hexagonal Y2O2S (space group P-3m1) was studied in GGA-PBE, where its hole mass (harmonic mean over directions) equals 1.041 m_e.
TaCuO$_{3}$ (space group Cmcm) was studied in PW91 (remark: doubtful: it relaxed to a cell whose proportions differ from the given one's by over 8%), where its hole mass (harmonic mean over directions) equals 2.676 m_e.